Computed values

compound	symmetry	case	method	remark	surface energy [J/m²]
ilmenite-type ZnTiO<sub>3</sub>	-	(10-11)-oriented surface, slab thickness = 12.5 Å	SevenNet-l3i5 (machine-learned potential)	-	0.90
tetragonal Nb<sub>2</sub>MoNi	P4/mmm, tetragonal	(110)-oriented surface, slab thickness = 9.1 Å	hybrid DFT (HSE06)	doubtful: it includes the strain energy of another functional's geometry	2.37
tetragonal Zr<sub>2</sub>AgAl<sub>2</sub>	P4/mbm, tetragonal	(100)-oriented surface, slab thickness = 9.9 Å	EAM (force field)	-	1.18
orthorhombic Hg<sub>4</sub>ZnSe<sub>4</sub>Te	Imm2, orthorhombic	(010)-oriented surface, slab thickness = 8.7 Å	PET-OMAD-S (machine-learned potential)	-	0.20